Relaxed structures from a DFT study of W(NtBu)2(NMe2)2 adsorbed on Si(111), with one Cl on each top Si atom

They can include metastable forms and reference structures, such as a clean host or a free molecule. Learned potentials proposed many of the starting structures, and made any amorphous part.

A slab (C12Cl12H42N4Si72W), relaxed in r2SCAN+rVV10 with the first 36 atoms held:
143
Lattice="13.3149 0 0 -6.6574 11.531 0 0 0 35" pbc="T T F"
H 4.439 0 5
H 11.096 0 5
H 1.11 1.922 5
H 7.767 1.922 5
H -2.219 3.844 5
H 4.439 3.844 5
H 1.11 5.766 5
H 7.767 5.766 5
H -2.219 7.688 5
H 4.439 7.688 5
H -5.548 9.61 5
H 1.11 9.61 5
Si 4.438 0 6.495
Si 11.096 0 6.495
Si 1.11 1.922 6.495
Si 7.767 1.922 6.495
Si -2.219 3.844 6.495
Si 4.438 3.844 6.495
Si 1.11 5.766 6.495
Si 7.767 5.766 6.495
Si -2.219 7.687 6.495
Si 4.438 7.687 6.495
Si -5.548 9.609 6.495
Si 1.11 9.609 6.495
Si 0 0 7.28
Si 6.657 0 7.28
Si 3.329 1.922 7.28
Si 9.986 1.922 7.28
Si 0 3.844 7.28
Si 6.657 3.844 7.28
Si -3.329 5.766 7.28
Si 3.329 5.766 7.28
Si 0 7.687 7.28
Si 6.657 7.687 7.28
Si -3.329 9.609 7.28
Si 3.329 9.609 7.28
Si 6.655 0 9.628
Si 3.329 1.92 9.627
Si 9.986 1.92 9.627
Si -0.001 3.845 9.626
Si 6.655 3.844 9.63
Si 3.329 5.766 9.629
Si 9.983 5.766 9.627
Si 0 7.688 9.629
Si 6.656 7.686 9.629
Si -3.33 9.61 9.629
Si 3.328 9.61 9.628
Si 6.656 11.529 9.629
Si 2.218 0 10.416
Si 8.874 0 10.412
Si -1.109 1.923 10.41
Si 5.547 1.922 10.416
Si 2.219 3.842 10.409
Si 8.876 3.841 10.411
Si -1.114 5.766 10.409
Si 5.546 5.766 10.42
Si -4.44 7.689 10.415
Si 2.221 7.688 10.415
Si -1.111 9.609 10.415
Si 5.546 9.607 10.416
Si 2.217 0.001 12.772
Si 8.872 -0.001 12.767
Si -1.109 1.924 12.763
Si 5.545 1.922 12.773
Si 2.217 3.841 12.762
Si 8.877 3.84 12.765
Si -1.116 5.766 12.761
Si 5.545 5.767 12.778
Si -4.44 7.689 12.77
Si 2.22 7.689 12.77
Si -1.112 9.609 12.771
Si 5.544 9.606 12.772
Si 4.436 0 13.542
Si 11.094 0.004 13.524
Si 1.107 1.923 13.542
Si 7.765 1.921 13.541
Si -2.22 3.843 13.537
Si 4.433 3.844 13.54
Si 1.104 5.764 13.517
Si 7.77 5.762 13.53
Si -2.221 7.687 13.54
Si 1.107 9.609 13.541
Si 7.763 9.611 13.541
Si 4.435 7.687 13.559
Cl 4.436 -0.001 15.604
Cl 11.097 0.014 15.584
Cl 1.105 1.93 15.605
Cl 7.767 1.919 15.604
Cl -2.216 3.843 15.601
Cl 4.419 3.844 15.604
Cl 1.093 5.759 15.575
Cl 7.789 5.753 15.593
Cl -2.216 7.686 15.604
Cl 4.431 7.687 15.625
Cl 1.106 9.607 15.603
Cl 7.756 9.616 15.605
H 5.737 5.469 17.648
H 6.915 7.638 17.659
H 3.18 9.954 17.792
H 1.661 7.499 17.891
H 2.482 5.044 17.999
H 5.622 10.654 18.131
H 9.342 0.064 18.253
H 0.045 6.92 18.345
H 0.863 4.521 18.504
H 11.761 0.742 18.641
C 2.914 10.596 18.633
C 5.809 5.464 18.744
C 1.006 7.268 18.733
C 6.954 7.572 18.755
C 1.827 4.894 18.86
H 6.732 4.931 19.012
H 7.902 7.085 19.023
C 5.31 11.256 18.987
H 4.961 4.907 19.141
H 2.018 10.188 19.103
H 6.958 8.582 19.161
N 5.824 6.818 19.265
H 0.842 8.187 19.299
H 2.277 4.136 19.505
C 1.652 6.209 19.631
C 4.065 10.642 19.641
H 6.134 11.292 19.702
N 2.951 6.647 20.057
N 4.399 9.313 20.069
W 4.413 7.577 20.399
H 10.064 0.962 20.569
H -0.216 5.629 20.574
C 0.779 5.971 20.868
C 3.658 11.471 20.864
H 2.789 11.024 21.35
H 0.678 6.894 21.44
H 1.23 5.214 21.511
H 4.475 11.509 21.587
N 4.799 7.35 22.312
H 3.816 5.506 22.481
H 5.793 9.186 22.522
C 4.41 6.187 23.087
C 5.545 8.304 23.11
H 5.291 5.646 23.459
H 6.479 7.863 23.484
H 3.815 6.487 23.962
H 4.958 8.622 23.983

A slab (C12Cl12H42N4Si72W), relaxed in r2SCAN+rVV10 with the first 36 atoms held:
143
Lattice="13.3149 0 0 -6.6574 11.531 0 0 0 35" pbc="T T F"
H 4.439 0 5
H 11.096 0 5
H 1.11 1.922 5
H 7.767 1.922 5
H -2.219 3.844 5
H 4.439 3.844 5
H 1.11 5.766 5
H 7.767 5.766 5
H -2.219 7.688 5
H 4.439 7.688 5
H -5.548 9.61 5
H 1.11 9.61 5
Si 4.438 0 6.495
Si 11.096 0 6.495
Si 1.11 1.922 6.495
Si 7.767 1.922 6.495
Si -2.219 3.844 6.495
Si 4.438 3.844 6.495
Si 1.11 5.766 6.495
Si 7.767 5.766 6.495
Si -2.219 7.687 6.495
Si 4.438 7.687 6.495
Si -5.548 9.609 6.495
Si 1.11 9.609 6.495
Si 0 0 7.28
Si 6.657 0 7.28
Si 3.329 1.922 7.28
Si 9.986 1.922 7.28
Si 0 3.844 7.28
Si 6.657 3.844 7.28
Si -3.329 5.766 7.28
Si 3.329 5.766 7.28
Si 0 7.687 7.28
Si 6.657 7.687 7.28
Si -3.329 9.609 7.28
Si 3.329 9.609 7.28
Si 0 0 9.629
Si 6.658 0 9.628
Si 3.329 1.92 9.626
Si 9.986 1.922 9.629
Si -0.001 3.844 9.629
Si 6.657 3.845 9.628
Si -3.329 5.766 9.627
Si 3.33 5.765 9.629
Si 0 7.687 9.628
Si 6.658 7.687 9.63
Si -3.329 9.609 9.629
Si 3.328 9.61 9.626
Si 2.219 0 10.415
Si 8.877 0 10.414
Si -1.109 1.921 10.416
Si 5.547 1.923 10.412
Si 2.22 3.841 10.411
Si 8.876 3.845 10.413
Si -1.111 5.766 10.415
Si 5.549 5.766 10.418
Si -4.437 7.687 10.417
Si 2.22 7.688 10.41
Si -1.109 9.61 10.412
Si 5.546 9.609 10.413
Si 2.219 0 12.771
Si 8.876 -0.001 12.769
Si -1.11 1.921 12.772
Si 5.547 1.923 12.766
Si 2.221 3.84 12.764
Si 8.876 3.846 12.767
Si -1.112 5.767 12.77
Si 5.549 5.766 12.775
Si -4.435 7.687 12.774
Si 2.22 7.687 12.763
Si -1.109 9.609 12.766
Si 5.543 9.609 12.768
Si 4.441 0.001 13.537
Si 11.094 0 13.543
Si 1.11 1.922 13.542
Si 7.767 1.923 13.531
Si 4.439 3.843 13.541
Si 11.094 3.843 13.538
Si 1.112 5.763 13.523
Si 7.769 5.767 13.544
Si -2.215 7.691 13.548
Si 4.436 7.687 13.543
Si 1.109 9.607 13.536
Si 7.762 9.609 13.531
Cl 4.452 0 15.599
Cl 1.112 1.921 15.606
Cl 7.761 1.924 15.592
Cl 4.439 3.838 15.604
Cl 11.092 3.845 15.6
Cl 1.125 5.756 15.582
Cl 7.781 5.774 15.608
Cl -2.195 7.716 15.611
Cl 4.425 7.688 15.606
Cl 1.107 9.597 15.599
Cl 7.746 9.607 15.595
Cl 4.427 11.528 15.606
H -1.06 5.804 17.656
H -4.213 7.931 17.715
H -3.804 10.292 17.715
H -0.007 11.392 17.742
H 1.049 7.181 18.139
H -0.215 4.335 18.174
H 7.67 1.126 18.451
C -0.819 5.179 18.517
H 1.649 9.6 18.484
H 1.882 5.697 18.646
C 6.864 0.417 18.656
C -4.015 7.886 18.794
C -3.643 10.259 18.8
H 5.971 0.98 18.935
H -1.751 4.793 18.934
C 1.25 6.522 18.985
H -3.571 6.918 19.023
H 2.686 10.883 19.137
H -2.94 11.047 19.069
N -3.13 8.962 19.199
H 8.33 7.954 19.308
H -4.607 10.472 19.283
C 1.86 10.205 19.367
C -0.064 5.999 19.57
H 1.796 7.093 19.738
C 0.614 10.991 19.781
N -0.901 7.095 19.968
N -0.48 10.1 20.043
H 2.169 9.536 20.171
W -1.534 8.708 20.317
H 0.855 4.28 20.528
C 0.223 5.129 20.799
H 8.395 0.947 20.899
C 7.563 0.257 21.059
H -0.709 4.746 21.219
H 6.685 0.836 21.353
H 0.732 5.715 21.566
H 1.162 11.111 21.875
N -1.987 8.715 22.227
H -2.176 6.636 22.408
H -1.817 10.797 22.427
C -2.277 7.533 23.015
C -2.066 9.924 23.026
H -3.298 7.569 23.419
H -3.076 10.06 23.436
H -1.588 7.457 23.868
H -1.369 9.875 23.875

A slab (C12Cl12H42N4Si72W), relaxed in r2SCAN+rVV10 with the first 36 atoms held:
143
Lattice="13.3149 0 0 -6.6574 11.531 0 0 0 35" pbc="T T F"
H 4.439 0 5
H 11.096 0 5
H 1.11 1.922 5
H 7.767 1.922 5
H -2.219 3.844 5
H 4.439 3.844 5
H 1.11 5.766 5
H 7.767 5.766 5
H -2.219 7.688 5
H 4.439 7.688 5
H -5.548 9.61 5
H 1.11 9.61 5
Si 4.438 0 6.495
Si 11.096 0 6.495
Si 1.11 1.922 6.495
Si 7.767 1.922 6.495
Si -2.219 3.844 6.495
Si 4.438 3.844 6.495
Si 1.11 5.766 6.495
Si 7.767 5.766 6.495
Si -2.219 7.687 6.495
Si 4.438 7.687 6.495
Si -5.548 9.609 6.495
Si 1.11 9.609 6.495
Si 0 0 7.28
Si 6.657 0 7.28
Si 3.329 1.922 7.28
Si 9.986 1.922 7.28
Si 0 3.844 7.28
Si 6.657 3.844 7.28
Si -3.329 5.766 7.28
Si 3.329 5.766 7.28
Si 0 7.687 7.28
Si 6.657 7.687 7.28
Si -3.329 9.609 7.28
Si 3.329 9.609 7.28
Si -0.001 -0.001 9.628
Si 6.655 0 9.625
Si 3.328 1.923 9.628
Si 9.986 1.922 9.63
Si 0 3.843 9.628
Si 6.658 3.845 9.629
Si -3.329 5.766 9.63
Si 3.329 5.764 9.631
Si 0.002 7.684 9.628
Si 6.657 7.686 9.628
Si -3.33 9.608 9.628
Si 3.328 9.608 9.629
Si 2.219 0 10.411
Si 8.872 0 10.41
Si -1.109 1.922 10.415
Si 5.548 1.923 10.412
Si 2.218 3.843 10.417
Si 8.877 3.844 10.419
Si -1.109 5.763 10.416
Si 5.548 5.765 10.419
Si 2.22 7.686 10.419
Si 8.875 7.688 10.416
Si -1.108 9.606 10.406
Si 5.548 9.608 10.415
Si 2.22 -0.001 12.764
Si -1.107 1.921 12.771
Si 5.547 1.922 12.766
Si 2.217 3.841 12.773
Si 8.876 3.843 12.777
Si -1.109 5.762 12.771
Si 5.548 5.764 12.777
Si 2.22 7.685 12.776
Si 8.874 7.688 12.772
Si -1.107 9.603 12.757
Si 5.55 9.607 12.77
Si 2.211 11.53 12.762
Si 11.087 -0.001 13.52
Si 1.112 1.917 13.547
Si 7.764 1.921 13.542
Si -2.218 3.841 13.545
Si 4.436 3.842 13.541
Si 1.11 5.763 13.546
Si 7.768 5.766 13.548
Si -2.219 7.685 13.531
Si 4.44 7.688 13.546
Si -5.546 9.614 13.544
Si 1.107 9.607 13.54
Si -2.215 11.524 13.522
Cl 11.055 0.001 15.583
Cl 1.117 1.899 15.612
Cl 7.753 1.921 15.605
Cl -2.212 3.835 15.609
Cl 4.425 3.836 15.603
Cl 1.112 5.755 15.609
Cl 7.776 5.781 15.611
Cl -2.218 7.69 15.592
Cl 4.45 7.699 15.61
Cl -5.538 9.645 15.607
Cl 1.097 9.607 15.603
Cl -2.197 11.504 15.58
H 3.536 1.533 17.682
H 5.666 10.069 17.653
H 12.411 1.006 17.796
H -4.462 8.03 17.786
H -2.605 9.771 17.938
H 4.918 2.437 18.327
H -3.379 6.78 18.421
H 1.929 3.258 18.492
H -1.5 8.516 18.534
C 4.162 1.683 18.563
C -4.084 7.568 18.699
C 5.782 10.017 18.744
H 4.665 0.743 18.793
C -2.238 9.266 18.833
C 12.461 0.889 18.887
H 6.335 9.11 18.987
H 3.268 4.22 19.143
H 8.392 7.113 19.229
H 4.775 9.941 19.179
N 6.479 11.187 19.245
H 11.431 0.899 19.27
H -0.326 1.749 19.297
C 2.557 3.422 19.371
H -1.747 10.004 19.469
C -3.402 8.618 19.586
C 3.296 2.128 19.741
N -4.374 9.611 19.944
N 2.322 1.118 20.043
H 1.92 3.747 20.196
W -5.196 11.131 20.323
H -2.141 7.191 20.633
H 4.91 3.137 20.789
C -2.886 7.954 20.869
C 4.169 2.358 20.98
H 4.689 1.436 21.248
H -3.708 7.481 21.41
H -2.429 8.701 21.521
H 3.554 2.663 21.829
N -5.599 11.078 22.244
H 7.65 8.984 22.358
H 1.104 1.626 22.51
C 7.505 9.855 22.995
C 0.911 0.721 23.082
H 6.489 9.816 23.41
H -0.104 0.783 23.5
H -5.107 9.791 23.838
H 1.613 0.685 23.927

The free adsorbate (C12H30N4W), relaxed in r2SCAN+rVV10:
47
C12H30N4W
W -0.564 0.338 0.288
C 2.16 2.922 -1.255
C 2.246 1.556 -0.563
C 3.153 1.652 0.669
C 2.801 0.514 -1.538
N 0.928 1.186 -0.133
H 1.753 3.668 -0.571
H 1.508 2.862 -2.128
H 3.149 3.251 -1.581
H 3.197 0.687 1.178
H 4.165 1.942 0.379
H 2.765 2.393 1.37
H 2.137 0.412 -2.398
H 2.879 -0.456 -1.047
H 3.792 0.808 -1.893
C -0.614 -3.669 0.763
C -0.35 -2.744 -0.431
C 1.113 -2.86 -0.866
C -1.271 -3.124 -1.597
N -0.649 -1.398 -0.034
H 0.026 -3.392 1.603
H -1.655 -3.59 1.081
H -0.411 -4.709 0.497
H 1.303 -2.208 -1.72
H 1.772 -2.559 -0.05
H 1.352 -3.888 -1.149
H -2.317 -3.052 -1.293
H -1.074 -4.147 -1.925
H -1.109 -2.449 -2.439
C -1.502 -0.389 3.082
N -0.821 0.561 2.223
C -0.36 1.719 2.965
H -2.398 0.058 3.534
H -1.801 -1.269 2.517
H -0.845 -0.708 3.904
H -1.203 2.261 3.416
H 0.178 2.404 2.312
H 0.312 1.416 3.78
C -1.964 2.551 -1.232
N -2.001 1.183 -0.75
C -3.228 0.512 -1.135
H -1.023 3.027 -0.964
H -2.787 3.141 -0.807
H -2.07 2.58 -2.326
H -3.22 -0.523 -0.797
H -3.348 0.519 -2.228
H -4.105 1.013 -0.704
